- HfO2:(La,H) in the polar Pca2₁ phase, 3.12% cation-site La and 1.56% anion-site H, no applied stress, one quasirandom Hf31LaO63H supercell, single-domain homogeneous reversal by way of the T phase (P4_2/nmc): r2SCAN meta-GGA (remark: the same calculation in r2SCAN+rVV10 missed its lab check; real films switch at far lower fields) intrinsic coercive field for forward switching, from the steepest slope of the energy path 18.5 MV/cm, theoretical intrinsic coercivity from the steepest slope of the polarization-reversal path, backward 16.6 MV/cm
- polar orthorhombic (Pca21) Hf0.75Zr0.25O2 with Gd on 6.25% of the cation sites and compensating vacancies on 1.56% of the O sites, stress-free, one quasi-random Hf23Zr7Gd2O63 cell, uniform polarization reversal with oxygen crossing the cation planes, through Pbcm: r2SCAN+rVV10 (remark: this method missed its lab check; real films switch at far lower fields) intrinsic coercive field for forward switching, from the steepest slope of the energy path 17.9 MV/cm, theoretical intrinsic coercivity from the steepest slope of the polarization-reversal path, backward 16.9 MV/cm
- ZrO2:(V,N) in the polar Pca2₁ phase, 3.12% cation-site V and 1.56% anion-site N, stress-free, one Zr31VO63N SQS, homogeneous ferroelectric reversal, oxygen shifting across the cation planes via the Pbcm phase: r2SCAN meta-GGA (remark: the same calculation in r2SCAN+rVV10 missed its lab check; real films switch at far lower fields) intrinsic coercive field for forward switching, from the steepest slope of the energy path 13.5 MV/cm, theoretical intrinsic coercivity from the steepest slope of the polarization-reversal path, backward 13.4 MV/cm
- HfO2 (polar orthorhombic Pca2₁) doped with Gd on 6.25% of the cation sublattice and charge-balanced by vacancies on 1.56% of O sites, (111) epitaxial film, biaxial strain of +2%, alloy modelled by one Hf30Gd2O63 SQS, spatially uniform switching where the spacer layers turn polar and the polar layers turn into spacers: r2SCAN meta-GGA (remark: the same calculation in r2SCAN+rVV10 missed its lab check; another path to the same state is lower; real films switch at far lower fields) intrinsic coercive field for forward switching, from the steepest slope of the energy path 11.2 MV/cm, theoretical intrinsic coercivity from the steepest slope of the polarization-reversal path, backward 9.9 MV/cm